Calculated properties

According to r2SCAN+rVV10, the band of the bend of OH bonded to Si (mixed with the Si-O stretch of OH bonded to Si; 3 modes per cell) at the reacting site after the step O-H* + HfCl4 → O-HfCl3* + HCl on OH-terminated α-cristobalite SiO2(101) with 4.9 single Si-OH groups per nm² (simulation cell of 1.6 nm²) (remark: such values missed their lab check in r2SCAN+rVV10; the product may have lower forms; less sure, as it couples to atoms that were held) has a lowest harmonic normal-mode frequency within the band of 859 cm-1, a highest harmonic normal-mode frequency within the band of 910 cm-1, a harmonic vibrational wavenumber for light polarised along the surface normal of 889 cm-1 and a band position (harmonic, electric vector parallel to the surface) of 875 cm-1.